An O atom (neighbours Ga at 1.82 Å (which has 4 O), Ga at 1.84 Å (5 O), Ga at 2.34 Å (4 O); 2.8 Å from the defect) at an O vacancy (charge 0; the missing O was bonded to 3 Ga; nearest metals Ga at 1.7 Å, Ga at 1.7 Å, Ga at 2.1 Å, Ga at 3.1 Å and Ga at 3.2 Å) in amorphous Ga2O3 was studied in r2SCAN with half a core hole (remark: such values missed their lab check; a learned potential made the glass), where its O K-edge absorption onset shift relative to the same atom without the defect equals -0.78 eV and its O K-edge XANES centroid shift (same atom, with defect minus without) equals -0.60 eV.